DFT results

a regular Si-N bond near the interface of Si4O5N2 on Si(001), 0.9 Å into the Si from interface 1, total charge 0, reaction: Si-N + H2O → Si-OH + H-N
functional: r2SCAN+rVV10
remark: one path at one site in one model; an end point may not be fully relaxed; not checked against measurements
initial-state energy on the reaction path, measured from the bare neutral site and isolated H2O: -0.57 eV
saddle-point energy relative to the neutral site and H2O at infinite separation: 3.09 eV
energy of the final state with respect to the neutral site plus free H2O: 0.90 eV

oxygen vacancy near the SiO2/Ge(001) interface, 0.5 Å into the amorphous SiO2 from interface 1, total charge 0, reaction: Si-Ge + H2O → Si-OH + H-Ge
functional: r2SCAN+rVV10
remark: one path at one site in one model; may include a change elsewhere in the stack; not checked against measurements
initial-state energy on the reaction path, measured from the bare neutral site and isolated H2O: -0.63 eV
energy of the final state with respect to the neutral site plus free H2O: -0.90 eV

oxygen vacancy near the GeO2/Ge(001) interface, 1.9 Å into the amorphous GeO2 from interface 1, total charge 0, reaction: Ge-Ge + H2O → Ge-OH + H-Ge
functional: r2SCAN+rVV10
remark: one path at one site in one model; may include a change elsewhere in the stack; not checked against measurements
initial-state energy on the reaction path, measured from the bare neutral site and isolated H2O: -0.58 eV
saddle-point energy relative to the neutral site and H2O at infinite separation: 1.07 eV